monoclinic RhRb<sub>4</sub>O<sub>4</sub> (#12)
functional: DFT-HSE06
average distance from Rb to its 4 nearest neighbors: 2.846 Å

triclinic Th<sub>2</sub>Rb<sub>3</sub>K<sub>5</sub>Se<sub>8</sub> (#1)
functional: DFT-HSE06
average distance from Rb to its 4 nearest neighbors: 3.329 Å